First-principles data

At the r²SCAN level, Hf2MoWO10 (Pm, no. 6) shows an energy of mixing from HfWO5 and HfMoO5 in the Pm structure of 1.209 meV/atom.